DFT results

crystal  space group  system  theory  remark  a_iso(¹⁷O) [MHz]  anisotropic ¹⁷O hyperfine coupling constant b (A∥ = a + 2b) [MHz]  nuclear quadrupole coupling constant of ¹⁷O [MHz]  quadrupole asymmetry parameter  atomic spin population (Voronoi partitioning) [electrons]  Ns↑ − Ns↓ in the atom's PAW sphere [electrons]
monoclinic HfO₂  P2₁/c  point defect Y_Hf, charge 0, spin 1/2, about C1 symmetry, nucleus: O with 2 Hf at 1.99 to 2.10 Å and 1 Y at 2.16 Å, 2.9 Å from the atom with the most spin  HSE06  a lower, rearranged state exists  -4.99  -4.53  -0.99  0.53  0.025  0.001